Computed values

r2SCAN+U predicts that α-sodium manganese dioxide (element: Na) has a theoretical E_g of the Na-free host of 2.24 eV.
r2SCAN+U gives Na4FeO5 (space group P-1) (element: Na) a theoretical E_g of the Na-free host of 0.51 eV.